Calculated properties

According to r2SCAN, nitrogen vacancy near the Si₄O₅N₂/Si(001) interface (3.4 Å into the amorphous Si4O5N2 from interface 1, at a site bonded to 3 Si) (remark: one site in one model; shallow levels aren't counted; the defect moves or rebonds away from this site; includes a wider rearrangement of the stack) has a most stable defect charge state with the Fermi energy at the top of the silicon valence band of 1 e and an equilibrium defect charge for the Fermi level at E_C of Si of -1 e.

At the TASK level, a Si dangling bond (backed by three Si) near the interface of SiO2 on Si(001) under 1.5% biaxial compression (0.9 Å into the Si from interface 2) (remark: one site in one model; shallow levels aren't counted) shows a most stable defect charge state with the Fermi energy at the top of the silicon valence band of 0.00 e and an equilibrium defect charge for the Fermi level at E_C of Si of -1 e.

At the TASK level, a trivalent silicon defect bonded to three Si atoms near the interface of La-doped HfO₂/SiO₂ on Si(001) (0.7 Å into the Si from interface 4, the lower (001) face of Si against SiO2) (remark: one site in one model; shallow levels aren't counted) shows a most stable defect charge state with the Fermi energy at the top of the silicon valence band of 0.00 e and an equilibrium defect charge for the Fermi level at E_C of Si of -1 e.

At the HSE06 level, interstitial H near the interface of Hf₀.₅Zr₀.₅O₂/SiO₂ on Si(001) (1.6 Å into the amorphous SiO2 from interface 1, the upper (001) face of Si against SiO2, bonded to 1 Si at charge +1, bonded to 1 Si at charge -1) (remark: one site in one model; shallow levels aren't counted; probably a metastable form; its depth differs with its charge) shows a most stable defect charge state with the Fermi energy at the top of the silicon valence band of 1 e and an equilibrium defect charge for the Fermi level at E_C of Si of -1 e.

According to HSE06, nitrogen vacancy near the Si₃N₄/Si(001) interface (4.3 Å into the amorphous Si3N4 from interface 2, at a site bonded to 3 Si) (remark: one site in one model; shallow levels aren't counted) has a most stable defect charge state with the Fermi energy at the top of the silicon valence band of 1 e and an equilibrium defect charge for the Fermi level at E_C of Si of 0.00 e.